DFT results

Al₄AgCa (Cmcm)
functional: r2SCAN
ε′(633 nm): -9.4
absorptive part ε2 of the complex permittivity for 633 nm light: 35

Zn₂LaCa₂Ge₂ (R-3m)
functional: r²SCAN+rVV10
ε′(633 nm): 2.3
absorptive part ε2 of the complex permittivity for 633 nm light: 17

Sr2CuAg2 (C2/m)
functional: r2SCAN
ε′(633 nm): -7.1
absorptive part ε2 of the complex permittivity for 633 nm light: 9.7

Al₂Sc₂Ge₂C (I4/mmm)
functional: r2SCAN
ε′(633 nm): 6.4
absorptive part ε2 of the complex permittivity for 633 nm light: 25

Al₃GaAu₄Sr₂ (P-4m2)
functional: r2SCAN
ε′(633 nm): -14
absorptive part ε2 of the complex permittivity for 633 nm light: 19

Zn₃Ca₅ (P4/mmm)
functional: r2SCAN
ε′(633 nm): -10
absorptive part ε2 of the complex permittivity for 633 nm light: 5.3

In₃Ag₂Ca (Immm)
functional: r2SCAN
ε′(633 nm): -20
absorptive part ε2 of the complex permittivity for 633 nm light: 20

La3AuIn3Ge2 (P-62m)
functional: r2SCAN
ε′(633 nm): 1.4
absorptive part ε2 of the complex permittivity for 633 nm light: 23

Cr3GaC2 (P63/mmc)
functional: r2SCAN
ε′(633 nm): 3.7
absorptive part ε2 of the complex permittivity for 633 nm light: 17

RhNi₄Mo (F-43m)
functional: r2SCAN
ε′(633 nm): -20
absorptive part ε2 of the complex permittivity for 633 nm light: 44

Al₃Ag₂NiZr₂Sc (Amm2)
functional: r2SCAN
ε′(633 nm): -0.86
absorptive part ε2 of the complex permittivity for 633 nm light: 19

AuHf₄GeN₂ (P-6m2)
functional: r2SCAN
ε′(633 nm): -4.8
absorptive part ε2 of the complex permittivity for 633 nm light: 19

Sc2FeGeC (P4/mmm)
functional: r2SCAN
ε′(633 nm): 3.7
absorptive part ε2 of the complex permittivity for 633 nm light: 14

Ca₅B₃N₆ (Im-3m)
functional: r2SCAN
ε′(633 nm): 3.1
absorptive part ε2 of the complex permittivity for 633 nm light: 0.51

Ru₃MoV₄ (Pmmm)
functional: r2SCAN
ε′(633 nm): 4.3
absorptive part ε2 of the complex permittivity for 633 nm light: 39

SrMg3Pt2 (C2/m)
functional: r2SCAN
ε′(633 nm): -11
absorptive part ε2 of the complex permittivity for 633 nm light: 14